Simulation summary

With r²SCAN, we obtain for an In atom (bonded to 4 O; 3.37 Å from the defect) at interstitial H (charge -1; as H on metal; nearest metals Zn at 1.7 Å, Zn at 1.8 Å, In at 3.1 Å, In at 3.4 Å and Zn at 3.7 Å) in low-density a-InGaZnO4 model with ρ = 5.24 g·cm⁻³ (remark: not checked against measurements; a learned potential made the glass; the structure isn't a minimum in HSE06; usually not the lowest form at this charge; includes a lasting rearrangement of the glass; without the cell's charged background, about 0.2 eV higher per unit of positive charge; with the core hole its sign may differ) an initial-state In 1s binding-energy shift (relative to its element's mean in the defect-free film) of 0.28 eV and an initial-state In 1s binding-energy shift (relative to the same atom without the defect) of -0.06 eV.